Computed values

trigonal Ag1 I2 Li1 O6 in No. 143; WC; average electron effective mass 1.13 m₀
rhombohedral Ge1 Mg2 O6 Ti1 in No. 146; HSE03; calculated largest eigenvalue gap in the neighborhood of the Fermi level 4.768 eV; calculated energy of the lowest unoccupied state relative to the highest occupied state 4.768 eV